Calculated properties

Lu2TaNbO8 (space group C2) was studied in LAK (remark: doubtful: it includes the strain energy of another functional's geometry), where its E$_{mix}$ (ref. LuTaO$_4$ and LuNbO$_4$, both C2/c) equals 0.480 meV per atom.